Within mBEEF, the (001) facet of monoclinic Ag6Al in C2/m, monoclinic (6.3 Å film) (remark: doubtful: it includes the strain energy of another functional's geometry) is found to have a specific surface energy of 0.84 J m⁻².
Within WC, the (100) facet of orthorhombic AgAu2In2 in Pmmn, orthorhombic (9.2 Å film) (remark: doubtful: it includes the strain energy of another functional's geometry) is found to have a specific surface energy of 0.93 J m⁻².
Within LDA, the (010) surface of Al2Ge2O7 in P21/c (4.8 Å film) (remark: doubtful: it includes the strain energy of another functional's geometry) is found to have a specific surface energy of 0.84 J m⁻².
Within HSE06, the (010) facet of orthorhombic AlIn2N2P in Imm2, orthorhombic (5.0 Å film) (remark: doubtful: it includes the strain energy of another functional's geometry) is found to have a specific surface energy of 0.29 J m⁻².